Computed values

Rb2CaMn2Te4 (C2/m); r2SCAN; ⟨d⟩ from the Rb site to its 14 NNs 4.076 Å
Zn2CdMgSe4 (I-42m); PBEsol; V/N 25 Å³/atom
Ta2Ba4O9 (P63/m); LDA; computed lowest direct band-gap energy E_dir 3.912 eV
MnSO4 (Cmcm), +4.5% shear strain between [010] and [100]; HSE06; largest local magnetic moment (spin contribution) 4.237 Bohr magnetons [experimental value: unstrained MnSO4 (orthorhombic, Cmcm): ordered moment 4.8 μB (for Mn, 4.2 K)]
Ni5CuAg2Ru4 (Cm), Cm order with 33% unlike pairs; PBEsol; density of electronic states g(E) within roughly 0.4 eV on either side of the Fermi level 1.531 states/eV per atom; spin polarization P close to the Fermi level -1.77 %; largest local magnetic moment (spin contribution) 0.249 Bohr magnetons; E − E(Cm order, 44% unlike pairs) 1.180 meV per atom
SnTa2Se4 (Imm2); PBEsol; V/N 23 Å³/atom
Sn5S2Se8 (C2/m); HSE06; computed lowest direct band-gap energy E_dir 1.499 eV
Mn3Hf5 (P4/mmm); PET-OMat-S (machine-learned potential); elastic stiffness c44 21.88 GPa; isotropic Poisson ratio (VRH) 0.366; longitudinal wave speed c_L in a polycrystal 3.600 km/s; v_t (polycrystal) 1.653 km/s; Θ_D (elastic) 213.8 K
AlScGa4Y2N8 (Amm2), -3% uniaxial strain along [001], other dimensions held; PET-OMAD-S (machine-learned potential); energy relative to the unstrained structure 6.235 meV per atom; uniaxial stress (tension positive) -5.059 GPa
Zr2Hf2Se7Te (Cm), +2% uniaxial strain along [001], other dimensions held; HSE12s; computed band-gap energy 0.4 eV
Cu3YLa2O6 (C2/m), +1.5% biaxial strain in the (001) plane; PBEsol; computed band-gap energy 2.4 eV
C5H13Cl3N2Zn (P21), at 4 GPa; rVV10; hole conductivity effective mass (directional harmonic mean) 2.640 mₑ